Relaxed structures from a DFT study of these cases:
- the reaction Zr* + DME(g) → Zr(DME)* (DME = 1,2-dimethoxyethane) at the added Zr atom (originally bonded to 6 F) on β-ZrF4(100) with one added ZrF4 unit
- the reaction Zr(DME)* + 4 F* → ZrF4(DME)(g) (DME = 1,2-dimethoxyethane) at the added Zr atom (originally bonded to 6 F) on β-ZrF4(100) with one added ZrF4 unit
- the reaction Zr* + 4 F* → ZrF4(g) at the added Zr atom (originally bonded to 6 F) on β-ZrF4(100) with one added ZrF4 unit
- the reaction Zr* + 4 F* + DME(g) → ZrF4(DME)(g) (DME = 1,2-dimethoxyethane) at the added Zr atom (originally bonded to 6 F) on β-ZrF4(100) with one added ZrF4 unit
- the etch reaction ZrF4(s) + DME(g) → ZrF4(DME)(g) (DME = 1,2-dimethoxyethane) of bulk ZrF4 (C2/c)
- the added Zr atom (originally bonded to 6 F) carrying 1 DME (DME = 1,2-dimethoxyethane) on β-ZrF4(100) with one added ZrF4 unit

They can include metastable forms and reference structures, such as a clean host or a free molecule. Learned potentials proposed many of the starting structures, and made any amorphous part.

A slab (C4F132H10O2Zr33), relaxed in r2SCAN+rVV10 with the first 54 atoms held:
181
Lattice="12.5928 0 0 3.1541 12.1914 0 0 0 35" pbc="T T F"
F 8.293 0.229 6.013
F 3.203 1.425 6
F 3.574 6.325 6.014
F 11.076 7.521 6
F 10.513 4.226 6.604
F 6.764 6.041 6.618
F 5.794 10.322 6.604
F 14.638 12.137 6.617
F 1.495 4.386 6.896
F 9.369 10.482 6.896
F 5.878 0.895 7.079
F 13.751 6.991 7.079
F 4.005 3.724 7.285
F 11.879 9.819 7.285
Zr 4.113 1.719 7.613
Zr 2.83 5.574 7.57
Zr 11.987 7.815 7.613
Zr 10.704 11.67 7.57
F 10.845 2.102 8.087
F 6.126 8.197 8.088
F 8.74 5.354 8.188
F 4.021 11.45 8.188
F 11.486 5.972 8.32
F 6.767 12.068 8.32
F 4.787 5.819 8.4
F 12.66 11.915 8.4
Zr 11.532 0.152 8.48
Zr 10.416 4.125 8.471
Zr 6.812 6.248 8.48
Zr 5.697 10.221 8.471
F 7.436 0.999 9.049
F 2.662 2.151 9
F 2.717 7.094 9.049
F 10.536 8.247 9.001
F 0.376 1.393 9.327
F 5.309 2.244 9.284
F 8.855 3.015 9.265
F 12.305 3.808 9.312
F 6.688 4.335 9.289
F 8.249 7.488 9.327
F 13.182 8.34 9.285
F 4.135 9.111 9.265
F 7.586 9.904 9.312
F 14.561 10.431 9.289
F 2.225 4.56 9.396
F 10.1 10.656 9.396
F 10.72 0.757 10.428
Zr 7.088 2.545 10.386
Zr 1.327 2.974 10.4
F 10.132 5.055 10.414
F 6.001 6.853 10.428
Zr 2.369 8.641 10.386
Zr 9.201 9.069 10.4
F 5.413 11.15 10.414
F 6.184 0.963 11.428
F 14.052 7.058 11.44
F 11.01 9.458 11.424
F 1.84 1.192 11.45
F 8.636 1.632 11.486
F 3.102 3.352 11.475
F 5.624 3.492 11.55
F 8.036 4.041 11.468
F 13.395 4.635 11.548
F 9.706 7.299 11.463
F 3.922 7.74 11.51
F 3.32 10.14 11.474
F 8.677 10.73 11.549
F 12.291 2.447 11.569
F 7.557 8.552 11.558
F 13.513 9.568 11.568
Zr 9.384 5.39 12.345
F 7.49 6.176 12.346
Zr 4.668 11.483 12.341
F 12.221 0.088 12.36
Zr 10.607 1.463 12.363
F 10.308 3.487 12.368
Zr 5.9 7.559 12.371
F 5.582 9.584 12.399
F 5.077 5.701 12.775
F 11.387 5.699 12.764
F 6.67 11.797 12.765
F 12.982 11.782 12.766
F 10.578 11.337 13.07
F 4.595 1.795 13.158
Zr 4.295 3.815 13.154
F 2.675 5.168 13.155
Zr 13.386 5.988 13.174
F 12.466 7.901 13.231
Zr 12.151 9.922 13.153
Zr 8.683 12.097 13.16
F 10.384 8.983 13.791
F 6.881 1.311 13.937
F 2.226 7.388 13.868
F 1.506 0.629 13.966
F 9.296 1.799 13.968
F 2.628 2.818 13.985
F 13.056 4.017 14.021
F 8.664 4.307 14.015
F 9.364 6.707 13.998
F 4.637 7.908 14.033
F 8.323 10.22 14.049
F 11.798 1.835 14.083
F 6.224 3.678 14.056
F 7.137 7.926 14.065
F 14.094 9.775 14.07
F 3.94 10.406 14.072
F 4.906 0.244 15.147
Zr 0.981 2.303 15.106
Zr 7.817 2.732 15.109
F 4.13 4.52 15.104
F 12.821 6.232 15.108
Zr 8.905 8.452 15.104
Zr 3.064 8.79 15.075
F 11.926 10.635 15.085
F 10.768 7.728 15.918
F 8.135 0.895 16.104
F 13.923 8.24 16.128
F 0.266 0.669 16.212
F 2.676 1.419 16.193
F 9.564 3.052 16.203
F 3.505 6.985 16.165
F 9.739 9.993 16.243
F 6.079 2.33 16.279
F 1.894 3.796 16.253
F 7.359 9.213 16.282
F 7.484 4.395 16.361
F 4.753 9.172 16.355
F 12.142 3.052 16.451
F 8.378 6.955 16.468
F 15.2 10.266 16.477
F 13.346 11.879 16.828
Zr 3.329 5.102 17.026
Zr 4.542 1.178 17.068
F 5.398 5.441 17.116
Zr 12.4 7.267 17.148
Zr 11.235 11.248 17.116
F 11.514 5.412 17.271
F 14.066 5.934 17.31
F 6.806 11.474 17.309
F 12.176 9.45 17.374
F 6.231 0.021 17.465
F 4.04 3.177 17.452
Zr 15.097 11.835 17.787
Zr 10.715 3.521 17.947
Zr 7.283 5.793 17.875
F 6.205 7.585 17.924
Zr 6.019 9.678 17.876
F 4.438 11.204 18.073
F 9.202 4.995 18.154
F 11.684 1.54 18.421
F 10.666 7.543 18.47
F 11.818 12.059 18.738
F 9.333 2.545 18.823
F 10.222 10.163 18.804
F 3.465 5.35 18.894
F 13.168 7.597 18.875
F 7.828 9.524 18.886
F 4.346 1.129 18.951
F 8.206 7.063 19.328
F 6.756 4.786 19.385
F 14.582 10.973 19.395
F 11.63 4.043 19.55
F 5.267 9.344 19.585
Zr 9.488 8.601 19.819
H 11.881 6.282 20.29
H 11.321 11.022 20.647
H 9.492 4.902 20.717
O 11.472 8.98 20.827
H 12.925 10.424 21.106
C 11.518 6.643 21.248
O 10.091 6.851 21.176
C 11.853 10.306 21.262
H 13.179 7.989 21.441
F 8.782 9.312 21.439
C 9.312 5.67 21.467
H 8.267 5.961 21.462
C 12.104 7.969 21.632
H 11.734 5.897 22.015
H 11.585 10.42 22.314
H 9.597 5.313 22.457
H 11.896 8.203 22.681

A slab (C4F132H10O2Zr33), relaxed in r2SCAN+rVV10 with the first 54 atoms held:
181
Lattice="12.5928 0 0 3.1541 12.1914 0 0 0 35" pbc="T T F"
F 8.293 0.229 6.013
F 3.203 1.425 6
F 3.574 6.325 6.014
F 11.076 7.521 6
F 10.513 4.226 6.604
F 6.764 6.041 6.618
F 5.794 10.322 6.604
F 14.638 12.137 6.617
F 1.495 4.386 6.896
F 9.369 10.482 6.896
F 5.878 0.895 7.079
F 13.751 6.991 7.079
F 4.005 3.724 7.285
F 11.879 9.819 7.285
Zr 4.113 1.719 7.613
Zr 2.83 5.574 7.57
Zr 11.987 7.815 7.613
Zr 10.704 11.67 7.57
F 10.845 2.102 8.087
F 6.126 8.197 8.088
F 8.74 5.354 8.188
F 4.021 11.45 8.188
F 11.486 5.972 8.32
F 6.767 12.068 8.32
F 4.787 5.819 8.4
F 12.66 11.915 8.4
Zr 11.532 0.152 8.48
Zr 10.416 4.125 8.471
Zr 6.812 6.248 8.48
Zr 5.697 10.221 8.471
F 7.436 0.999 9.049
F 2.662 2.151 9
F 2.717 7.094 9.049
F 10.536 8.247 9.001
F 0.376 1.393 9.327
F 5.309 2.244 9.284
F 8.855 3.015 9.265
F 12.305 3.808 9.312
F 6.688 4.335 9.289
F 8.249 7.488 9.327
F 13.182 8.34 9.285
F 4.135 9.111 9.265
F 7.586 9.904 9.312
F 14.561 10.431 9.289
F 2.225 4.56 9.396
F 10.1 10.656 9.396
F 10.72 0.757 10.428
Zr 7.088 2.545 10.386
Zr 1.327 2.974 10.4
F 10.132 5.055 10.414
F 6.001 6.853 10.428
Zr 2.369 8.641 10.386
Zr 9.201 9.069 10.4
F 5.413 11.15 10.414
F 6.18 0.954 11.414
F 1.84 1.189 11.449
F 14.049 7.06 11.437
F 11.009 9.469 11.427
F 8.634 1.632 11.492
F 3.104 3.345 11.469
F 8.037 4.041 11.467
F 13.387 4.635 11.542
F 9.707 7.299 11.464
F 3.92 7.738 11.511
F 3.32 10.139 11.476
F 12.293 2.443 11.568
F 5.63 3.488 11.556
F 7.555 8.552 11.557
F 13.513 9.567 11.567
F 8.682 10.726 11.557
Zr 9.384 5.388 12.346
F 7.491 6.175 12.348
Zr 4.668 11.483 12.343
F 12.218 0.083 12.361
Zr 10.608 1.461 12.362
F 10.309 3.484 12.362
Zr 5.897 7.559 12.371
F 5.579 9.582 12.398
F 5.08 5.7 12.773
F 11.387 5.699 12.762
F 6.67 11.789 12.772
F 12.977 11.782 12.768
F 4.58 1.791 13.145
F 2.675 5.173 13.119
F 10.578 11.34 13.107
Zr 4.292 3.817 13.151
Zr 13.387 5.99 13.168
F 12.466 7.903 13.232
Zr 12.153 9.921 13.16
Zr 8.684 12.103 13.155
F 10.372 8.978 13.775
F 6.884 1.35 13.881
F 2.228 7.381 13.877
F 1.507 0.638 13.96
F 9.316 1.793 13.984
F 2.628 2.827 13.991
F 13.063 4.025 14.018
F 8.67 4.281 14.014
F 9.363 6.696 14.002
F 4.635 7.907 14.039
F 11.804 1.84 14.073
F 6.193 3.678 14.084
F 7.14 7.929 14.06
F 14.111 9.778 14.055
F 8.322 10.231 14.062
F 3.948 10.411 14.079
F 4.943 0.266 15.147
Zr 0.977 2.311 15.105
Zr 7.817 2.711 15.107
F 4.087 4.552 15.089
F 12.818 6.234 15.102
Zr 8.905 8.457 15.096
Zr 3.061 8.796 15.082
F 11.942 10.576 15.102
F 10.771 7.748 15.912
F 8.09 0.802 16.032
F 13.898 8.252 16.113
F 0.268 0.671 16.198
F 2.685 1.412 16.186
F 3.483 7.004 16.187
F 6.12 2.316 16.32
F 9.494 2.955 16.304
F 1.88 3.776 16.279
F 7.48 4.42 16.295
F 7.355 9.205 16.273
F 9.727 9.987 16.274
F 12.107 3.058 16.422
F 4.752 9.185 16.355
F 8.387 6.958 16.453
F 15.189 10.267 16.494
F 13.332 11.872 16.895
Zr 3.316 5.105 17.02
Zr 4.543 1.177 17.076
F 5.383 5.448 17.056
Zr 12.392 7.255 17.138
Zr 11.216 11.235 17.142
F 11.474 5.418 17.209
F 14.045 5.918 17.303
F 6.824 11.466 17.298
F 4.056 3.186 17.427
F 12.164 9.449 17.411
F 6.209 0.001 17.508
Zr 7.263 5.785 17.817
Zr 15.123 11.858 17.785
F 6.188 7.58 17.9
Zr 6.032 9.674 17.875
Zr 10.73 3.546 17.985
F 9.171 4.971 18.126
F 4.459 11.211 18.056
F 11.723 1.569 18.407
F 10.689 7.514 18.483
F 11.741 12.111 18.748
F 13.203 7.616 18.844
F 3.481 5.361 18.883
F 7.847 9.495 18.884
F 10.245 10.115 18.903
F 4.294 1.141 18.951
F 9.43 2.593 18.997
F 6.712 4.761 19.312
F 8.192 7.035 19.266
F 11.724 4.133 19.51
F 14.67 11.083 19.455
F 5.277 9.346 19.582
Zr 9.482 8.52 19.843
H 13.099 9.582 20.108
H 11.81 10.761 20.479
H 8.316 5.434 20.737
H 12.602 7.141 20.812
C 12.353 9.894 20.831
O 11.399 8.813 21.016
O 9.982 6.599 21.114
C 9.078 5.535 21.495
F 8.678 9.061 21.482
H 9.654 4.612 21.563
C 12.035 7.651 21.59
H 12.813 10.101 21.798
C 10.948 6.8 22.155
H 12.707 7.981 22.385
H 8.622 5.781 22.456
H 11.354 5.832 22.456
H 10.45 7.278 23.005

A slab (C4F132H10O2Zr33), relaxed in r2SCAN+rVV10 with the first 54 atoms held:
181
Lattice="12.5928 0 0 3.1541 12.1914 0 0 0 35" pbc="T T F"
F 8.293 0.229 6.013
F 3.203 1.425 6
F 3.574 6.325 6.014
F 11.076 7.521 6
F 10.513 4.226 6.604
F 6.764 6.041 6.618
F 5.794 10.322 6.604
F 14.638 12.137 6.617
F 1.495 4.386 6.896
F 9.369 10.482 6.896
F 5.878 0.895 7.079
F 13.751 6.991 7.079
F 4.005 3.724 7.285
F 11.879 9.819 7.285
Zr 4.113 1.719 7.613
Zr 2.83 5.574 7.57
Zr 11.987 7.815 7.613
Zr 10.704 11.67 7.57
F 10.845 2.102 8.087
F 6.126 8.197 8.088
F 8.74 5.354 8.188
F 4.021 11.45 8.188
F 11.486 5.972 8.32
F 6.767 12.068 8.32
F 4.787 5.819 8.4
F 12.66 11.915 8.4
Zr 11.532 0.152 8.48
Zr 10.416 4.125 8.471
Zr 6.812 6.248 8.48
Zr 5.697 10.221 8.471
F 7.436 0.999 9.049
F 2.662 2.151 9
F 2.717 7.094 9.049
F 10.536 8.247 9.001
F 0.376 1.393 9.327
F 5.309 2.244 9.284
F 8.855 3.015 9.265
F 12.305 3.808 9.312
F 6.688 4.335 9.289
F 8.249 7.488 9.327
F 13.182 8.34 9.285
F 4.135 9.111 9.265
F 7.586 9.904 9.312
F 14.561 10.431 9.289
F 2.225 4.56 9.396
F 10.1 10.656 9.396
F 10.72 0.757 10.428
Zr 7.088 2.545 10.386
Zr 1.327 2.974 10.4
F 10.132 5.055 10.414
F 6.001 6.853 10.428
Zr 2.369 8.641 10.386
Zr 9.201 9.069 10.4
F 5.413 11.15 10.414
F 6.194 0.962 11.442
F 1.819 1.185 11.45
F 10.995 9.468 11.441
F 8.639 1.641 11.485
F 3.105 3.317 11.471
F 5.62 3.487 11.547
F 8.03 4.051 11.465
F 14.086 7.058 11.461
F 9.709 7.3 11.453
F 3.93 7.748 11.512
F 13.501 9.582 11.534
F 3.314 10.145 11.478
F 8.686 10.746 11.531
F 12.283 2.448 11.56
F 13.387 4.628 11.557
F 7.56 8.557 11.568
Zr 9.386 5.395 12.345
Zr 4.664 11.48 12.347
F 12.21 0.086 12.389
Zr 10.608 1.466 12.36
F 10.302 3.491 12.375
F 7.495 6.191 12.36
Zr 5.897 7.56 12.374
F 5.58 9.584 12.404
F 11.393 5.702 12.744
F 6.666 11.809 12.745
F 12.964 11.782 12.738
F 5.084 5.699 12.765
Zr 4.295 3.814 13.148
F 2.679 5.155 13.086
Zr 12.174 9.915 13.149
F 10.562 11.293 13.147
F 4.599 1.79 13.178
Zr 13.387 5.986 13.189
F 12.511 7.904 13.181
Zr 8.678 12.081 13.164
F 10.453 8.933 13.836
F 6.886 1.295 13.934
F 1.511 0.64 13.965
F 9.305 1.786 13.964
F 2.639 2.825 14.016
F 8.647 4.316 14.013
F 9.384 6.728 13.98
F 2.229 7.292 13.99
F 4.611 7.9 14.033
F 14.174 9.729 13.998
F 8.252 10.147 13.955
F 11.814 1.884 14.069
F 6.211 3.678 14.056
F 13.09 4.066 14.083
F 7.096 7.929 14.104
F 3.968 10.418 14.094
F 4.877 0.183 15.142
Zr 0.983 2.294 15.124
Zr 7.821 2.725 15.1
F 4.103 4.599 15.076
F 12.653 6.311 15.096
Zr 8.885 8.466 15.09
Zr 3.083 8.796 15.106
F 12.098 10.625 15.08
F 9.775 10.236 15.888
F 8.161 0.892 16.111
F 10.607 7.801 16.124
F 13.891 8.266 16.093
F 0.212 0.66 16.186
F 2.653 1.365 16.214
F 6.054 2.277 16.209
F 9.577 3.079 16.161
F 1.916 3.745 16.295
F 8.251 6.842 16.295
F 3.532 7.07 16.279
F 4.857 9.246 16.322
F 7.43 4.308 16.398
F 12.145 3.065 16.462
F 7.557 9.206 16.501
F 15.224 10.249 16.536
Zr 3.33 5.111 17.016
F 13.33 11.892 16.975
Zr 4.536 1.165 17.058
F 5.383 5.472 17.112
Zr 12.397 7.268 17.145
Zr 11.207 11.216 17.05
F 14.045 5.919 17.186
F 11.484 5.434 17.297
F 4.08 3.182 17.394
F 12.167 9.431 17.372
F 6.855 11.448 17.387
F 6.244 0.077 17.497
Zr 15.132 11.846 17.834
Zr 7.29 5.781 17.85
Zr 10.714 3.496 17.954
F 6.222 7.595 17.966
Zr 6.013 9.664 17.954
F 9.166 4.896 18.149
F 4.485 11.271 18.091
F 9.929 9.935 18.303
F 11.805 1.557 18.457
F 9.371 2.36 18.701
F 10.814 7.512 18.715
F 13.333 7.639 18.781
F 11.664 11.756 18.834
F 3.391 5.296 18.89
F 4.329 1.184 18.952
F 8.366 7.097 19.083
F 7.645 9.606 19.276
F 6.725 4.846 19.39
F 4.987 9.262 19.494
F 14.603 11.029 19.465
F 11.559 4.05 19.573
Zr 9.5 8.644 19.818
H 12.588 9.597 20.085
H 6.785 0.366 20.307
H 8.43 11.615 20.332
H 12.644 6.862 20.675
C 9.367 11.802 20.844
O 10.113 10.566 20.85
O 11.283 8.371 21.147
C 12.199 9.489 21.099
H 11.862 11.601 21.242
H 11.062 6.344 21.322
C 11.866 7.073 21.405
F 8.632 8.19 21.456
C 11.376 10.67 21.536
H 13.03 9.306 21.781
H 9.18 12.104 21.875
H 12.258 7.077 22.422
H 11.178 10.656 22.611

A slab (C4F132H10O2Zr33), relaxed in r2SCAN+rVV10 with the first 54 atoms held:
181
Lattice="12.5928 0 0 3.1541 12.1914 0 0 0 35" pbc="T T F"
F 8.293 0.229 6.013
F 3.203 1.425 6
F 3.574 6.325 6.014
F 11.076 7.521 6
F 10.513 4.226 6.604
F 6.764 6.041 6.618
F 5.794 10.322 6.604
F 14.638 12.137 6.617
F 1.495 4.386 6.896
F 9.369 10.482 6.896
F 5.878 0.895 7.079
F 13.751 6.991 7.079
F 4.005 3.724 7.285
F 11.879 9.819 7.285
Zr 4.113 1.719 7.613
Zr 2.83 5.574 7.57
Zr 11.987 7.815 7.613
Zr 10.704 11.67 7.57
F 10.845 2.102 8.087
F 6.126 8.197 8.088
F 8.74 5.354 8.188
F 4.021 11.45 8.188
F 11.486 5.972 8.32
F 6.767 12.068 8.32
F 4.787 5.819 8.4
F 12.66 11.915 8.4
Zr 11.532 0.152 8.48
Zr 10.416 4.125 8.471
Zr 6.812 6.248 8.48
Zr 5.697 10.221 8.471
F 7.436 0.999 9.049
F 2.662 2.151 9
F 2.717 7.094 9.049
F 10.536 8.247 9.001
F 0.376 1.393 9.327
F 5.309 2.244 9.284
F 8.855 3.015 9.265
F 12.305 3.808 9.312
F 6.688 4.335 9.289
F 8.249 7.488 9.327
F 13.182 8.34 9.285
F 4.135 9.111 9.265
F 7.586 9.904 9.312
F 14.561 10.431 9.289
F 2.225 4.56 9.396
F 10.1 10.656 9.396
F 10.72 0.757 10.428
Zr 7.088 2.545 10.386
Zr 1.327 2.974 10.4
F 10.132 5.055 10.414
F 6.001 6.853 10.428
Zr 2.369 8.641 10.386
Zr 9.201 9.069 10.4
F 5.413 11.15 10.414
F 6.178 0.958 11.42
F 1.842 1.191 11.449
F 14.048 7.057 11.435
F 11.008 9.465 11.427
F 8.633 1.631 11.49
F 3.106 3.351 11.468
F 8.037 4.041 11.467
F 13.392 4.633 11.546
F 9.706 7.299 11.464
F 3.92 7.738 11.51
F 3.32 10.139 11.475
F 12.293 2.444 11.569
F 5.628 3.488 11.554
F 7.555 8.552 11.557
F 13.514 9.566 11.569
F 8.68 10.727 11.554
Zr 9.384 5.389 12.346
F 7.49 6.174 12.347
Zr 4.668 11.483 12.343
F 12.219 0.084 12.36
Zr 10.607 1.461 12.361
F 10.309 3.484 12.361
Zr 5.898 7.558 12.372
F 5.58 9.583 12.398
F 5.079 5.7 12.776
F 11.387 5.7 12.761
F 6.67 11.793 12.771
F 12.978 11.782 12.765
F 2.675 5.175 13.137
F 10.577 11.339 13.093
F 4.584 1.793 13.159
Zr 4.292 3.816 13.151
Zr 13.387 5.993 13.168
F 12.464 7.903 13.23
Zr 12.152 9.923 13.16
Zr 8.683 12.101 13.157
F 10.378 8.982 13.786
F 6.885 1.337 13.896
F 2.225 7.393 13.865
F 1.504 0.632 13.962
F 9.311 1.793 13.979
F 2.614 2.826 13.971
F 13.054 4.03 14.023
F 8.674 4.288 14.015
F 9.364 6.702 14
F 4.635 7.909 14.038
F 11.802 1.839 14.075
F 6.207 3.677 14.072
F 7.139 7.926 14.059
F 14.102 9.782 14.063
F 8.322 10.226 14.057
F 3.945 10.408 14.077
F 4.943 0.254 15.15
Zr 0.976 2.311 15.1
Zr 7.818 2.715 15.106
F 4.099 4.52 15.095
F 12.821 6.242 15.104
Zr 8.904 8.456 15.098
Zr 3.061 8.795 15.081
F 11.934 10.598 15.099
F 10.766 7.744 15.921
F 8.1 0.828 16.056
F 13.908 8.249 16.119
F 0.277 0.675 16.203
F 2.693 1.416 16.175
F 3.48 6.985 16.166
F 6.106 2.32 16.309
F 9.512 2.984 16.276
F 1.885 3.776 16.269
F 7.476 4.413 16.304
F 7.348 9.204 16.27
F 9.725 9.987 16.275
F 12.116 3.058 16.43
F 4.743 9.17 16.366
F 8.38 6.954 16.451
F 15.19 10.276 16.484
F 13.335 11.878 16.889
Zr 3.317 5.099 17.022
Zr 4.542 1.175 17.073
F 5.383 5.448 17.06
Zr 12.395 7.254 17.138
Zr 11.219 11.239 17.14
F 11.475 5.418 17.215
F 14.043 5.91 17.307
F 6.821 11.464 17.293
F 4.05 3.183 17.445
F 12.163 9.449 17.397
F 6.214 0.004 17.507
Zr 7.263 5.785 17.821
Zr 15.122 11.859 17.784
F 6.188 7.579 17.907
Zr 6.032 9.674 17.877
Zr 10.726 3.541 17.978
F 9.169 4.969 18.133
F 4.458 11.207 18.056
F 11.727 1.568 18.413
F 10.703 7.511 18.499
F 13.224 7.633 18.832
F 11.755 12.094 18.753
F 4.296 1.13 18.95
F 9.409 2.567 18.947
F 3.478 5.369 18.884
F 7.852 9.499 18.876
F 10.252 10.114 18.9
F 6.707 4.777 19.326
F 8.199 7.043 19.26
F 14.669 11.075 19.448
F 11.69 4.128 19.523
F 5.287 9.352 19.59
Zr 9.483 8.527 19.843
H 13.12 9.567 20.133
H 11.824 10.742 20.486
H 8.206 5.541 20.832
H 12.569 7.099 20.758
C 12.362 9.875 20.846
O 11.406 8.793 21.011
O 9.945 6.613 21.137
F 8.683 9.096 21.474
H 9.517 4.657 21.638
C 8.994 5.612 21.566
C 12.036 7.614 21.556
H 12.805 10.079 21.821
C 10.949 6.782 22.148
H 12.741 7.924 22.331
H 11.341 5.801 22.428
H 8.582 5.903 22.535
H 10.49 7.264 23.017

A molecule (C4F4H10O2Zr), relaxed in r2SCAN+rVV10:
21
C4F4H10O2Zr
Zr 0.953 -0.687 1.333
F 1.217 0.144 3.043
F 1.873 -2.371 1.277
F 2.204 0.393 0.29
F -0.865 -1.358 1.584
O -0.325 1.203 0.632
C 0.158 2.468 1.111
C -0.499 1.203 -0.79
C -0.922 -0.178 -1.199
O 0.147 -1.076 -0.879
C -0.198 -2.44 -1.165
H 0.255 2.377 2.189
H 1.131 2.687 0.665
H -0.565 3.246 0.86
H 0.449 1.476 -1.266
H -1.273 1.928 -1.059
H -1.822 -0.486 -0.656
H -1.11 -0.209 -2.277
H -1.062 -2.738 -0.567
H 0.666 -3.042 -0.896
H -0.413 -2.539 -2.23
